Calculations on Pnma LaGaO3(001) on Ia-3 Dy2O3(110) with r2SCAN+rVV10 yield a W_sep of 1.63 J m⁻², a closest atomic contact across the interface of 2.24 Å and an interface dipole of 1.42 eV. With r2SCAN+rVV10, we obtain for the BaAgSb(0001)/AlAs(111)A interface a W_sep of 0.60 J m⁻², a closest atomic contact across the interface of 3.20 Å and an interface dipole of -1.84 eV. With r2SCAN+rVV10, we obtain for the ScAl3N4(010) [wurtzite (11-20)]/KMgH3(110) interface a W_sep of 1.54 J m⁻², a closest atomic contact across the interface of 1.66 Å and an interface dipole of -0.47 eV. With r2SCAN+rVV10, we obtain for the Rh(111)/ZrRh3(111) interface a W_sep of 5.20 J m⁻², a closest atomic contact across the interface of 2.68 Å and a ΔΦ (Rh relative to ZrRh3) of 0.61 eV. Calculations on the cubic GaN(110)/cubic LaAlO3(110) interface with r2SCAN+rVV10 yield a W_sep of 2.28 J m⁻², a closest atomic contact across the interface of 1.86 Å and an interface dipole of 0.78 eV. With r2SCAN+rVV10, we obtain for P63/mmc Pr(0001) on Pm-3m CuAu3(111) a W_sep of 2.95 J m⁻², a closest atomic contact across the interface of 2.79 Å and a ΔΦ (Pr relative to CuAu3) of -1.78 eV. With r2SCAN+rVV10, we obtain for the AlInAs2(100) [zincblende (110)]/AlGaAs2(100) [zincblende (110)] interface a W_sep of 1.94 J m⁻², a minimum atom–atom separation across the interface of 2.43 Å and an interface dipole of 0.05 eV. With r2SCAN+rVV10, we obtain for the NdB3O6(10-1)/SnF4(001) interface a W_sep of 0.28 J m⁻², a closest atomic contact across the interface of 2.59 Å and an interface dipole of -0.48 eV. Calculations on a Sn(100)/Ta3N5(110) (pseudobrookite type) stack with r2SCAN+rVV10 (remark: this method failed its lab check) yield a W_sep of 0.98 J m⁻², an interfacial work of adhesion (bounded above by 2γ of the metal) of 0.98 J m⁻² and a Young–Dupré contact angle of 50 degrees. With r2SCAN+rVV10, we obtain for the LuPd(110)/CoSi2(111) interface a W_sep of 3.21 J m⁻², a closest atomic contact across the interface of 2.44 Å and a ΔΦ (LuPd relative to CoSi2) of -1.64 eV. With r2SCAN+rVV10, we obtain for the FeCo(110)/As2Te3(001) interface (remark: this method failed a lab check: work of separation) a W_sep of 2.13 J m⁻². With r2SCAN+rVV10, we obtain for Pa-3 MgTe2(100) on Fm-3m CdO(100) a W_sep of 0.63 J m⁻², a closest atomic contact across the interface of 1.97 Å and an interface dipole of 1.03 eV. With r2SCAN+rVV10, we obtain for a Pt(111)/Pt-ended PtCoO2(0001) (delafossite type) stack a W_sep of 5.09 J m⁻², an interfacial work of adhesion (bounded above by 2γ of the metal) of 4.20 J m⁻², a Young–Dupré contact angle of 0 degrees and an interlayer distance at the interface of 2.33 Å. With r2SCAN+rVV10, we obtain for the ZrSi2(021)/CaAgP(10-10) interface (remark: this method failed a lab check: work of separation) a W_sep of 1.77 J m⁻². Calculations on P-4m2 Si3Ge(210) [diamond structure (310)] on I-42d CdGeAs2(110) with r2SCAN+rVV10 yield a W_sep of 1.77 J m⁻², a closest atomic contact across the interface of 2.34 Å and an interface dipole of 0.24 eV. Calculations on Im-3m Nb(110) on Fd-3m YNi2(110) with r2SCAN+rVV10 yield a W_sep of 3.90 J m⁻², a closest atomic contact across the interface of 2.32 Å and a ΔΦ (Nb relative to YNi2) of 0.60 eV.